Relaxed structures from a DFT study of the reaction Ni(CO)4* → Ni(CO)3* + CO* on Ni/Si-terminated NiSi(111) precovered with 5.2 Cl per nm²

They can include metastable forms and reference structures, such as a clean host or a free molecule. Learned potentials proposed many of the starting structures, and made any amorphous part.

A slab (Cl6Ni42Si48), relaxed in rev-vdW-DF2 with the first 51 atoms held:
96
Lattice="12.2077 0 0 -3.6401 9.4845 0 0 0 27.5" pbc="T T F"
Si 10.925 0.632 6
Si 5.643 3.794 6
Si 0.36 6.955 6
Ni 10.224 2.833 6.214
Ni 4.942 5.995 6.214
Ni -0.341 9.156 6.214
Si 5.426 0.475 6.349
Si 0.144 3.637 6.349
Si 7.069 6.798 6.349
Si 1.746 1.488 6.425
Si 8.671 4.65 6.425
Si 3.389 7.811 6.425
Ni 3.874 2.291 6.56
Ni -1.409 5.453 6.56
Ni 5.516 8.614 6.56
Si 8.455 1.331 6.774
Si 3.172 4.492 6.774
Si -2.11 7.654 6.774
Ni 6.365 2.25 7.511
Ni 1.083 5.412 7.511
Ni 8.008 8.573 7.511
Ni -0.119 1.743 7.78
Ni 6.806 4.905 7.78
Ni 1.523 8.066 7.78
Si 9.998 2.662 8.517
Si 4.716 5.824 8.517
Si -0.567 8.985 8.517
Ni 2.372 1.702 8.731
Ni 9.297 4.863 8.731
Ni 4.015 8.025 8.731
Si 6.102 0.357 8.942
Si 4.499 2.505 8.866
Si 0.82 3.518 8.942
Si -0.783 5.667 8.866
Si 7.745 6.68 8.942
Si 6.142 8.828 8.866
Ni 8.229 1.16 9.077
Ni 2.947 4.321 9.077
Ni -2.336 7.483 9.077
Si 0.603 0.2 9.291
Si 7.528 3.361 9.291
Si 2.246 6.522 9.291
Ni 10.721 1.119 10.028
Ni 5.438 4.28 10.028
Ni 0.156 7.441 10.028
Ni 4.236 0.612 10.296
Ni -1.046 3.773 10.296
Ni 5.879 6.934 10.296
Si 2.147 1.531 11.033
Si 9.072 4.692 11.033
Si 3.789 7.854 11.033
Ni 6.723 0.585 11.178
Ni 1.435 3.764 11.238
Ni 8.36 6.903 11.276
Si 8.853 1.371 11.406
Si 3.579 4.511 11.418
Si -0.123 5.565 11.399
Si -1.71 7.713 11.421
Si 6.805 8.711 11.409
Si 5.178 2.385 11.468
Ni 7.319 3.17 11.549
Ni 0.396 0.04 11.572
Ni 2.034 6.373 11.614
Si -0.313 2.237 11.764
Si 6.59 5.385 11.807
Si 1.335 8.571 11.767
Ni 4.467 6.301 12.563
Ni 9.702 3.093 12.735
Ni 3.289 2.581 12.833
Ni -1.966 5.79 12.837
Ni 4.93 8.948 12.815
Ni -0.852 9.416 12.797
Si 6.598 0.411 13.53
Si 1.261 3.42 13.578
Ni 0.472 5.61 13.581
Ni 7.409 8.771 13.583
Ni 5.76 2.589 13.685
Si 8.219 6.56 13.66
Ni -0.518 1.86 13.915
Si 7.817 3.485 13.879
Ni 1.271 8.158 13.914
Si 0.893 0.015 14.016
Si 4.214 4.34 14.028
Ni 6.343 5.13 14.02
Si 9.542 1.069 14.11
Si 2.587 6.098 14.053
Si -0.934 7.412 14.139
Si 5.813 7.308 14.2
Si 4.244 0.959 14.273
Si -1.12 4.128 14.272
Cl 2.578 7.374 15.84
Cl 0.617 1.081 15.927
Cl 8.964 1.057 16.14
Cl -1.333 7.504 16.207
Cl 4.08 1.121 16.34
Cl -1.521 4.145 16.308
